{"compound": "amorphous multicomponent oxide with In, Ga and Zn cations in a mole ratio of 10:1:1", "system": "O atom (of a hydroxyl; neighbours In at 2.24 Å (which has 6 O), In at 2.28 Å (6 O), In at 2.36 Å (6 O); H at 0.974 Å; 0.97 Å from the defect) at interstitial H (charge +1; as a hydroxyl; nearest metals In at 2.5 Å, In at 2.6 Å, In at 2.7 Å, In at 2.9 Å and In at 3.1 Å)", "method": "r²SCAN", "remark": "not checked against measurements; a learned potential made the glass; includes a lasting rearrangement of the glass; without the cell's charged background, about 0.2 eV higher per unit of positive charge; with the core hole its sign may differ", "initial-state O 1s binding-energy shift (relative to its element's mean in the defect-free film) [eV]": 1.18, "initial-state O 1s binding-energy shift (relative to the same atom without the defect) [eV]": 1.33}
{"compound": "oxygen vacancy in a TiN(001)/m-ZrO2(010)/TiN(001) electrode stack", "system": "in m-ZrO2, 4.3 Å from the outermost atomic plane of the electrode at interface 2, coordinated by 3 Zr, 9.2×10¹³ cm⁻²", "method": "r²SCAN", "remark": "one site in one model; includes a wider rearrangement of the stack; not checked against measurements", "formation energy at the electrode's Fermi level (against O2 molecules) [eV]": 5.83, "scavenging energy to move this site's O into the electrode (negative if favourable) (on an inner site of the electrode's N in its middle plane, which is pushed towards the interface or into it) [eV]": 7.32, "scavenging energy to move this site's O into the electrode (negative if favourable) (in a vacancy of N that the electrode already has) [eV]": 1.26, "energy to move this site's O to the nearer interface (negative if favourable) [eV]": 0.20}
{"compound": "the reaction SiHCl2* → SiCl2* + H* on W(110)", "method": "r2SCAN+rVV10//rev-vdW-DF2", "remark": "not checked against measurements", "reaction energy (each species adsorbed separately) [eV]": -0.24}
{"compound": "alpha-Al2O3", "space_group": "R-3c", "system": "C on O's site, charge +3, spin 1/2, about C1 symmetry, nucleus: Al with 5 O at 1.85 to 1.97 Å and 1 C at 2.18 Å, 2.18 Å from the atom with the most spin", "method": "r2SCAN on HSE06 geometries", "remark": "the isotropic part lacks core polarization", "isotropic ²⁷Al hyperfine coupling a [MHz]": 9.54, "axial ²⁷Al hyperfine coupling b (A∥ = a + 2b) [MHz]": 5.53}
{"compound": "pair of B and Sc atoms, each substituting for Al, at the 180° domain wall on the (10-10) plane of wurtzite AlN", "system": "IDB* (zigzag) domain wall, total defect charge q = 0, defect at x, y, z = (0.333, 0.667, 0) and (-0.667, -0.333, 0) in the non-polar parent phase cell, one per 93 Å² of wall area, no bowing or kinks during wall motion", "method": "HSE06 on r2SCAN+rVV10 geometries", "remark": "not checked against measurements", "highest overall climb for the wall to pass the defect (easier direction) [eV]": 3.271, "highest overall climb for the wall to pass the defect (harder direction) [eV]": 3.271, "barrier for the same area of wall without the defect [eV]": 3.071}
{"compound": "amorphous In-Ga-Zn oxide (In:Ga:Zn = 4:2:3)", "system": "In atom (bonded to 4 O; to 5 O without the defect; 3.93 Å from the defect) at interstitial H (charge -1; as H on metal; nearest metals Zn at 1.7 Å, In at 2.0 Å, Zn at 2.4 Å, Ga at 3.2 Å and In at 3.2 Å)", "method": "r²SCAN", "remark": "not checked against measurements; a learned potential made the glass; usually not the lowest form at this charge; without the cell's charged background, about 0.2 eV higher per unit of positive charge; with the core hole its sign may differ", "initial-state In 1s binding-energy shift (relative to its element's mean in the defect-free film) [eV]": 0.18, "initial-state In 1s binding-energy shift (relative to the same atom without the defect) [eV]": -0.13}
{"compound": "H-terminated Si(001)-(2×1) with rebonded SB steps", "system": "reaction Cl(g) + H* → HCl(g) (abstraction by a radical) at a surface Si atom that is rebonded to a step, cell cross-section 4.73 nm² parallel to the surface", "method": "rev-vdW-DF2//r2SCAN+rVV10", "remark": "not checked against measurements; the path is probably at a poor site", "reaction energy (from the separated reactants to the separated products) [eV]": -1.13, "reaction energy (from the separated reactants to the adsorbed products, before desorption) [eV]": -1.37, "desorption energy of the gaseous product [eV]": 0.24}
{"compound": "bixbyite In2O3", "space_group": "Ia-3", "system": "C–vacancy complex (CO–VO), most stable configuration on the diffusion path", "method": "r²SCAN", "remark": "depends on the cell's size; a rival form or path lies close; not checked against measurements", "relaxation volume (charge 0) [Å³]": 8.6}
{"compound": "isolated neutral Xe–Lu diatomic system", "system": "CM-frame energies, classical scattering off the repulsive wall of the lowest electronic state found", "method": "scalar-relativistic r2SCAN", "remark": "not checked against measurements", "momentum-transfer cross section (at 100 eV) [Å²]": 5.98, "momentum-transfer cross section (at 300 eV) [Å²]": 3.72, "momentum-transfer cross section (at 1000 eV) [Å²]": 2.08, "momentum-transfer cross section (at 3000 eV) [Å²]": 1.17}
{"compound": "GaN", "system": "Tc incorporated on the Ga sublattice, net spin 2 μB at charge +2 and 1 μB at charge +1", "method": "HISS", "remark": "from an extrapolated curve; such barriers missed their lab check, and real ones can be far lower", "classical capture barrier from the configuration-coordinate curves (electron capture at charge +2) [eV]": 1.43}
{"compound": "AbC-AbC-stacked parallel SnSe2 bilayer", "system": "site order: bottom to top, uppercase = anion", "method": "rev-vdW-DF2", "remark": "not checked against measurements", "valence band maximum relative to the vacuum above [eV]": -6.102, "conduction band minimum relative to the vacuum above [eV]": -5.557}
{"compound": "disordered RuO2 layer on Ru(0001), with 3.8 OH per nm² (a model of ruthenium's native oxide)", "system": "reaction O-H* + HfCl4 → O-HfCl3* + HCl at a full inhibitor layer of (dimethylamino)trimethylsilane (bound by SiMe3(NMe2) + H* → SiC3H9* + C2H7N; 2.5 per nm²), 1.57 nm² cell", "method": "rev-vdW-DF2//r2SCAN+rVV10", "remark": "not checked against measurements; its electronic state is in doubt; one patch of a glass that a learned potential made; other bonds change too; the inhibitors move aside, over an unknown barrier; the top may be a constrained point on the way into the layer", "transition-state energy (relative to the separated reactants) [eV]": 0.54, "shift of the transition-state energy by the inhibitor (inhibited less uninhibited surface, each at its best site) [eV]": 1.20}